MnVO4 (I41md) was studied in r2SCAN+U, where its overpotential for water oxidation to O₂ equals 0.97 V, its ΔG_O* − ΔG_OH* equals 2.20 eV, its free energy of adsorption ΔG_ads of OH equals 1.35 eV and its distance of the descriptor ΔG(*O) − ΔG(*OH) from 1.6 eV equals 0.60 eV. Within r2SCAN+U, NiMnO2 (R-3m, No. 166) is found to have an overpotential for water oxidation to O₂ of 0.83 V, a ΔG_O* − ΔG_OH* of 2.06 eV and a free energy of adsorption ΔG_ads of OH of 0.94 eV. nickel rhodite (NiRh2O4) (Fd-3m, No. 227) was studied in r2SCAN+U, where its overpotential for water oxidation to O₂ equals 1.10 V, its ΔG_O* − ΔG_OH* equals 0.76 eV and its free energy of adsorption ΔG_ads of OH equals 0.18 eV. spinel manganous ferrite was studied in r2SCAN+U, where its overpotential for water oxidation to O₂ equals 0.55 V, its ΔG_O* − ΔG_OH* equals 1.78 eV and its free energy of adsorption ΔG_ads of OH equals 1.65 eV. Na5TlCo2Hf2V6O24 (C2/c, No. 15) was studied in r2SCAN+U, where its overpotential for water oxidation to O₂ equals 0.57 V, its ΔG_O* − ΔG_OH* equals 1.80 eV and its free energy of adsorption ΔG_ads of OH equals 1.30 eV. Within r2SCAN+U, Mn4Sb2O9 (P-3c1, No. 165) is found to have an overpotential for water oxidation to O₂ of 0.55 V, a ΔG_O* − ΔG_OH* of 1.78 eV and a free energy of adsorption ΔG_ads of OH of 0.89 eV. MgFeTa4O12 (Cmmm, No. 65) was studied in r2SCAN, where its overpotential for water oxidation to O₂ equals 0.57 V, its ΔG_O* − ΔG_OH* equals 1.74 eV and its free energy of adsorption ΔG_ads of OH equals 0.30 eV. Within r2SCAN+U, alpha-manganomanganic oxide is found to have an overpotential for water oxidation to O₂ of 0.68 V, a ΔG_O* − ΔG_OH* of 1.91 eV, a free energy of adsorption ΔG_ads of OH of 1.30 eV and a distance of the descriptor ΔG(*O) − ΔG(*OH) from 1.6 eV of 0.31 eV. ferrous tantalate (FeTa2O6) (P42/mnm, No. 136) was studied in r2SCAN+U, where its overpotential for water oxidation to O₂ equals 0.51 V, its ΔG_O* − ΔG_OH* equals 1.61 eV, its free energy of adsorption ΔG_ads of OH equals 0.05 eV and its distance of the descriptor ΔG(*O) − ΔG(*OH) from 1.6 eV equals 0.01 eV. W18O53(O2) (P-1, No. 2) was studied in r2SCAN, where its overpotential for water oxidation to O₂ equals 1.06 V, its ΔG_O* − ΔG_OH* equals 2.23 eV, its free energy of adsorption ΔG_ads of OH equals 2.29 eV and its distance of the descriptor ΔG(*O) − ΔG(*OH) from 1.6 eV equals 0.63 eV. MgMnO2 (R-3m, No. 166) was studied in r2SCAN+U, where its overpotential for water oxidation to O₂ equals 0.76 V, its ΔG_O* − ΔG_OH* equals 1.41 eV, its free energy of adsorption ΔG_ads of OH equals 0.73 eV and its distance of the descriptor ΔG(*O) − ΔG(*OH) from 1.6 eV equals 0.19 eV. dilithium manganese silicate (Li2MnSiO4) (Pmn21, No. 31) was studied in r2SCAN+U, where its overpotential for water oxidation to O₂ equals 0.97 V, its ΔG_O* − ΔG_OH* equals 2.20 eV, its free energy of adsorption ΔG_ads of OH equals 0.43 eV and its distance of the descriptor ΔG(*O) − ΔG(*OH) from 1.6 eV equals 0.60 eV. Within r2SCAN+U, Ba2MnUO6 (I4/m, No. 87) is found to have an overpotential for water oxidation to O₂ of 0.91 V, a ΔG_O* − ΔG_OH* of 1.42 eV, a free energy of adsorption ΔG_ads of OH of -0.56 eV and a distance of the descriptor ΔG(*O) − ΔG(*OH) from 1.6 eV of 0.18 eV. Within r2SCAN+U, Mn5O8 (C2/m, No. 12) is found to have an overpotential for water oxidation to O₂ of 0.59 V, a ΔG_O* − ΔG_OH* of 1.82 eV, a free energy of adsorption ΔG_ads of OH of 0.73 eV and a distance of the descriptor ΔG(*O) − ΔG(*OH) from 1.6 eV of 0.22 eV. Within r2SCAN, Ba6MgNi2W3O18 (I4/mmm, No. 139) is found to have an overpotential for water oxidation to O₂ of 0.54 V, a ΔG_O* − ΔG_OH* of 1.77 eV, a free energy of adsorption ΔG_ads of OH of 0.63 eV and a distance of the descriptor ΔG(*O) − ΔG(*OH) from 1.6 eV of 0.17 eV. Zn2Fe3RhO8 (R-3m) was studied in r2SCAN+U, where its overpotential for water oxidation to O₂ equals 0.36 V, its ΔG_O* − ΔG_OH* equals 1.59 eV and its free energy of adsorption ΔG_ads of OH equals 1.24 eV. Within r2SCAN+U, RhVO4 (C2/m) is found to have an overpotential for water oxidation to O₂ of 0.27 V, a ΔG_O* − ΔG_OH* of 1.50 eV, a free energy of adsorption ΔG_ads of OH of 0.63 eV and a distance of the descriptor ΔG(*O) − ΔG(*OH) from 1.6 eV of 0.10 eV. Within r2SCAN+U, KNiO2 (C2/m) is found to have an overpotential for water oxidation to O₂ of 0.94 V, a ΔG_O* − ΔG_OH* of 2.17 eV, a free energy of adsorption ΔG_ads of OH of 0.80 eV and a distance of the descriptor ΔG(*O) − ΔG(*OH) from 1.6 eV of 0.57 eV. KMnW2O8 (P-1) was studied in r2SCAN, where its overpotential for water oxidation to O₂ equals 0.41 V, its ΔG_O* − ΔG_OH* equals 1.64 eV, its free energy of adsorption ΔG_ads of OH equals 1.14 eV and its distance of the descriptor ΔG(*O) − ΔG(*OH) from 1.6 eV equals 0.04 eV. ilmenite-type manganese metagermanate (u: Mn 2.7) was studied in r2SCAN+U with 2.7 eV on Mn, where its overpotential for water oxidation to O₂ equals 0.78 V, its ΔG_O* − ΔG_OH* equals 2.01 eV and its free energy of adsorption ΔG_ads of OH equals 1.07 eV. Within r2SCAN+U, CrVO3 (R-3, No. 148) is found to have an overpotential for water oxidation to O₂ of 0.55 V, a ΔG_O* − ΔG_OH* of 1.08 eV, a free energy of adsorption ΔG_ads of OH of 0.29 eV and a distance of the descriptor ΔG(*O) − ΔG(*OH) from 1.6 eV of 0.52 eV. CaCdFeGaO5 (P212121) (u: Fe 0) was studied in r2SCAN+U with 0 eV on Fe, where its overpotential for water oxidation to O₂ equals 0.49 V, its ΔG_O* − ΔG_OH* equals 1.72 eV and its free energy of adsorption ΔG_ads of OH equals 0.15 eV. Within r2SCAN+U, V4O9 (Pbcn, No. 60) (face: (1 1 0)) is found to have an overpotential for water oxidation to O₂ of 1.73 V, a ΔG_O* − ΔG_OH* of 0.62 eV and a free energy of adsorption ΔG_ads of OH of -0.09 eV. Within r2SCAN+U with 0 eV on Mn, wolframite-type manganese(II) molybdate (P2/c, No. 13) (u: Mn 0) is found to have an overpotential for water oxidation to O₂ of 0.52 V, a ΔG_O* − ΔG_OH* of 1.75 eV and a free energy of adsorption ΔG_ads of OH of 0.83 eV. Within r2SCAN+U, ZnV3O8 (Ima2) is found to have an overpotential for water oxidation to O₂ of 1.25 V, a ΔG_O* − ΔG_OH* of 2.48 eV and a free energy of adsorption ΔG_ads of OH of 2.08 eV. Within r2SCAN+U, MnScAlO4 (Pnma, No. 62) is found to have an overpotential for water oxidation to O₂ of 0.57 V, a ΔG_O* − ΔG_OH* of 1.80 eV, a free energy of adsorption ΔG_ads of OH of 0.55 eV and a distance of the descriptor ΔG(*O) − ΔG(*OH) from 1.6 eV of 0.20 eV. Mg2NiMnO4 (P4/mmm, No. 123) was studied in r2SCAN+U, where its overpotential for water oxidation to O₂ equals 0.77 V, its ΔG_O* − ΔG_OH* equals 2.00 eV, its free energy of adsorption ΔG_ads of OH equals 0.75 eV and its distance of the descriptor ΔG(*O) − ΔG(*OH) from 1.6 eV equals 0.40 eV. Within r2SCAN+U, NiMn2O4 (P4122) is found to have an overpotential for water oxidation to O₂ of 0.86 V, a ΔG_O* − ΔG_OH* of 2.09 eV and a free energy of adsorption ΔG_ads of OH of 1.08 eV. ferberite (ferrous tungstate) was studied in r2SCAN+U, where its overpotential for water oxidation to O₂ equals 1.24 V, its ΔG_O* − ΔG_OH* equals 2.47 eV, its free energy of adsorption ΔG_ads of OH equals 0.79 eV and its distance of the descriptor ΔG(*O) − ΔG(*OH) from 1.6 eV equals 0.87 eV. double perovskite Ba2CoMoO6 (u: Mo 7) was studied in r2SCAN+U with 7 eV on Mo, where its overpotential for water oxidation to O₂ equals 0.53 V, its ΔG_O* − ΔG_OH* equals 1.65 eV and its free energy of adsorption ΔG_ads of OH equals 0.06 eV. Within r2SCAN, Na2La2Ag(BO3)3 (Ima2, No. 46) is found to have an overpotential for water oxidation to O₂ of 0.60 V, a ΔG_O* − ΔG_OH* of 1.83 eV, a free energy of adsorption ΔG_ads of OH of 1.72 eV and a distance of the descriptor ΔG(*O) − ΔG(*OH) from 1.6 eV of 0.23 eV. Within r2SCAN+U, Zn3CoO4 (Pmn21) is found to have an overpotential for water oxidation to O₂ of 0.64 V, a ΔG_O* − ΔG_OH* of 1.87 eV, a free energy of adsorption ΔG_ads of OH of 0.41 eV and a distance of the descriptor ΔG(*O) − ΔG(*OH) from 1.6 eV of 0.27 eV.